According to PBEsol on r2SCAN+rVV10 geometries, a shorted capacitor of polar (Pca21) Hf0.5Zr0.5O2 (001) between Mo(110) electrodes (8 cation planes thick, ordered alloy, bcc Mo strained to fit the film, abrupt single-domain model, polarization counted from cubic fluorite, with Ti in place of the metal of the electrode's first plane at its top interface, polarized toward the top interface) (remark: not checked against measurements; a band edge is near the Fermi level in r2SCAN+rVV10, so carriers may spill into the film; electrons in the film probably pin an interface's barrier) has a ΔΦ_B,n,top relative to the unmodified interface of -1.00 eV. At the PBEsol on r2SCAN+rVV10 geometries level, a short-circuited Pt(111)/wurtzite Al₀.₆₇Sc₀.₃₃N(0001)/Pt(111) capacitor (8 cation planes thick, ordered alloy with zigzag chains of the rarer cation, fcc Pt strained to fit the film, abrupt single-domain model, with Nb in place of the metal of the electrode's first plane at its top interface, polarized away from the top interface) (remark: not checked against measurements; an electrode reconstructed) shows a ΔΦ_B,n,top relative to the unmodified interface of -0.93 eV. According to TASK on r2SCAN+rVV10 geometries, a polar Pca2_1 Hf₀.₅Zr₀.₅O₂(001) slab between the (110) faces of two tungsten electrodes shorted together (8 cation planes thick, ordered alloy, bcc W strained to fit the film, abrupt single-domain model, polarization counted from cubic fluorite, with Ta in place of the metal of the electrode's first plane at its top interface, polarized toward the top interface) (remark: not checked against measurements) has a ΔΦ_B,n,top relative to the unmodified interface of -0.71 eV. At the RPBE on r2SCAN+rVV10 geometries level, a polar Pca2_1 Hf₀.₅Zr₀.₅O₂(111) slab between the (0001) faces of two ruthenium electrodes shorted together (6 cation planes thick, ordered alloy, hcp Ru strained to fit the film, abrupt single-domain model, polarization counted from cubic fluorite, with Mo in place of the metal of the electrode's first plane at its top interface, polarized away from the top interface) (remark: not checked against measurements) shows a ΔΦ_B,n,top relative to the unmodified interface of -0.60 eV.